First-principles data

When the SiH4 adsorbate on a tetragonal MoSi2(112) slab with Si termination and a pre-existing Cl adlayer of 4.8 atoms nm⁻² (supercell area of 1.24 nm²) is calculated with rev-vdW-DF2, the maximum Si–H bond distance in the adsorbate is 1.50 Å.

When Si2H6 adsorbed on Si-terminated IrSi(011) (axes b < a < c) precovered with 4.4 PF3 per nm² (supercell area of 1.57 nm²) is calculated with rev-vdW-DF2, the maximum Si–H bond distance in the adsorbate is 1.50 Å and the Si-Si bond length of the adsorbed species is 2.35 Å.

When Si2H6 adsorbed on Ru/Si-terminated CsCl-type RuSi(110) precovered with 12.3 F per nm² (supercell area of 0.97 nm²) is calculated with rev-vdW-DF2 (remark: the surface itself rearranges; the layer rearranges into a lower form than its reference; an adsorbed state may be short-lived; it may split as it lands; the layer has a lower arrangement that the search missed; may include a further rebuilding of the surface), the maximum Si–H bond distance in the adsorbate is 1.52 Å and the Si-Si bond length of the adsorbed species is 2.35 Å.

When Si2H6 adsorbed on Mo(321) with a precoverage of 3.6 N(CH3)2 nm⁻² (supercell area of 1.11 nm²) is calculated with rev-vdW-DF2 (remark: an adsorbed state may be short-lived; only a state on top of the layer, and a chemisorbed one may have been missed; it may split as it lands), the maximum Si–H bond distance in the adsorbate is 1.50 Å and the Si-Si bond length of the adsorbed species is 2.35 Å.